WPt4 in I4/m, #87; PET-OMAD-S (machine-learned potential); elastic stiffness coefficient c44 138.2 GPa; Voigt-Reuss-Hill Poisson ratio ν_VRH 0.332; isotropic aggregate VP 4.441 km/s; transverse wave speed cT in a polycrystalline solid 2.225 km/s; θD^el 301.5 K